Simulation summary

Crystal & Space group & System & Method & Result \\
\hline
MnRh2TeO8 & P2/m & - & HSE & N(E) within ~0.4 eV of E$_{F}$ 0.052 states/eV per atom; near-E$_{F}$ spin polarization 10.12 %; largest on-site spin moment 2.826 μB \\
TaSn3S4Se4 & P2/m & neutral S vacancy (next to 3 Sn), 24-atom cell & rVV10 & N(E) within ~0.4 eV of E$_{F}$ 0.348 states/eV per atom \\
orthorhombic Ag$_{2}$Cu$_{7}$Al$_{3}$ & Imm2 & - & HSE & N(E) within ~0.4 eV of E$_{F}$ 0.230 states/eV per atom \\
cubic manganese aluminum (MnAl) & Pm$\bar{3}$m & Mg substituting for Mn, 1 in every 16 substituted & GGA-PBEsol & N(E) within ~0.4 eV of E$_{F}$ 0.902 states/eV per atom; near-E$_{F}$ spin polarization -69.33 %; largest on-site spin moment 2.494 μB \\
alpha-Ta5Si3 & I4/mcm & Pb substituting for Si (9-fold site), 8.33% Pb & HSE & N(E) within ~0.4 eV of E$_{F}$ 0.304 states/eV per atom \\
tetragonal Nb$_{3}$Au$_{2}$ & I4/mmm & W substituting for Nb (next to 2 Au and 12 Nb), 3.7% W doping & HSE & N(E) within ~0.4 eV of E$_{F}$ 0.490 states/eV per atom \\
monoclinic Sc$_{6}$Sb$_{2}$As$_{3}$Te & C2/m & neutral Sc-on-Sb antisite defect, calculated in a cell of 36 atoms & r2SCAN+SOC & N(E) within ~0.4 eV of E$_{F}$ 0.450 states/eV per atom \\
rhombohedral Sc$_{4}$Pd$_{2}$CuGa & R$\bar{3}$m & Al substituting for Ga, 1 in every 4 substituted & r²SCAN & N(E) within ~0.4 eV of E$_{F}$ 0.610 states/eV per atom \\
orthorhombic Ba$_{2}$AuZn$_{3}$ & Fmmm & neutral Ba vacancy defect (next to 2 Au and 10 Zn), calculated in a cell of 36 atoms & r²SCAN & N(E) within ~0.4 eV of E$_{F}$ 0.659 states/eV per atom \\
rhombohedral Sc$_{2}$BiSe & R3m & neutral Sc vacancy defect (site 2 of 2), calculated in a cell of 28 atoms & r²SCAN & N(E) within ~0.4 eV of E$_{F}$ 0.531 states/eV per atom \\
cubic Nb$_{6}$AlSn & Pm$\bar{3}$ & - & HSE & N(E) within ~0.4 eV of E$_{F}$ 0.859 states/eV per atom \\
tetragonal PtPdCu$_{6}$ & P4/mmm & neutral Cu-on-Pd antisite defect, calculated in a cell of 32 atoms & GGA-PBEsol & N(E) within ~0.4 eV of E$_{F}$ 0.391 states/eV per atom \\